DFT results

When SrCaCd (P4/nmm) is calculated with HSEsol, the incompressibility is 22 GPa.